DFT results

hexagonal Gd1 H1 Se1 (P-6m2, No. 187) was studied in DFT (PBE), where its highest magnetic moment on any atom equals 6.78 Bohr magnetons, its magnetisation μ_0M equals 0.00 T and its lowest energy among non-FM spin configurations, referenced to FM equals -4 meV per magnetic atom. cubic ordered EuMg0.5Zn0.5 (Fm-3m, No. 225) was studied in DFT (PBE), where its highest magnetic moment on any atom equals 6.88 Bohr magnetons, its magnetisation μ_0M equals 0.00 T, its magnitude of the spin polarisation of the Fermi-level density of states equals 0.0 % and its lowest energy among non-FM spin configurations, referenced to FM equals -38 meV per magnetic atom. Within r2SCAN+U, orthorhombic O4 V1 W1 (Cmmm, No. 65) is found to have a highest magnetic moment on any atom of 1.55 Bohr magnetons, a magnetisation μ_0M of 0.53 T and a lowest energy among non-FM spin configurations, referenced to FM of 4.9 meV per magnetic atom. Within r2SCAN meta-GGA, tetragonal Al1 Cr3 N4 (I4/mmm, No. 139) is found to have a highest magnetic moment on any atom of 2.37 Bohr magnetons, a magnetisation μ_0M of 0.00 T and a lowest energy among non-FM spin configurations, referenced to FM of -224 meV per magnetic atom.